- beta-Si₃N₄, defect pair of O at the N position and Ge at the Si position, charge 0, spin 1/2, on the N site with 3 Si at a mean 1.73 Å, about Cs symmetry, nucleus: N with 3 Si at 1.74 Å, 3.76 Å from the atom with the most spin: r²SCAN on HSE06 geometries (remark: this charge is never the stable one) ¹⁴N nuclear quadrupole coupling constant -2.33 MHz, Voronoi atomic spin population ρ 0.021 electrons